rhombohedral indium gallium aluminum phosphide (In2Ga4AlP7) [R3m, rhombohedral] by r2SCAN meta-GGA => mean atomic volume 22 Å³ per atom
monoclinic titanium vanadium oxide (TiV3O8) [Pm, monoclinic] by r2SCAN meta-GGA => mean atomic volume 16 Å³ per atom
tetragonal Sc5Rh4Pd intermetallic [P4/mmm, tetragonal] by MACE-MPA-0 (machine-learned potential) => mean atomic volume 17 Å³ per atom
trigonal barium iridium platinum oxide (BaIrPtO6) [P312, trigonal], -0.5% equibiaxial strain in (0001) by OFR2 => mean atomic volume 15 Å³ per atom
monoclinic In5P2As2Sb [C2, monoclinic] by DFT (PBEsol) => mean atomic volume 28 Å³ per atom
tetragonal VBAsO [P4/nmm, tetragonal] by SCAN+rVV10 => mean atomic volume 13 Å³ per atom
Al3Co4Ag [P3m1] by DFT (PBEsol) => mean atomic volume 13 Å³ per atom
rhombohedral InAl6P6Sb [R3m, rhombohedral] by DFT (PBEsol) => mean atomic volume 22 Å³ per atom